formula & symmetry & case & theory & remark & density of states within about 0.4 eV of the Fermi level [states/eV per atom] \\
\hline
Ni$_{2}$Co$_{3}$Si$_{10}$ & P-1, No. 2 & - & r2SCAN & - & 0.196 \\
CoWP & Pnma & Ni substituting for Co, 1 in 8 & r2SCAN & - & 0.586 \\
Ge$_{11}$Si$_{4}$C & Pm, No. 6 & neutral Ge vacancy (site 7 of 11), cell size N$_{atoms}$ = 32 & PBE & - & 0.076 \\
C11b WSi$_{2}$ & - & As-for-Si substitution, 1-in-18 replacement & r2SCAN & - & 0.134 \\
WNbSe$_{4}$ & P-6m2, No. 187 & Cl-for-Se substitution (next to 3 Nb), 1-in-16 replacement & GFN1-xTB (tight binding) & - & 0.437 \\
WTaSi$_{4}$ & Cmmm, No. 65 & - & PBEsol & - & 0.251 \\
WGeSi & I4mm & Ga substituting for Ge, 1 in 9 & rev-vdW-DF2 & - & 0.215 \\
Cu$_{6}$NiPt & P4/mmm, No. 123 & - & PBEsol & doubtful: the average over energy may be far from the value at the Fermi level itself, and can even change the other way & 0.620 \\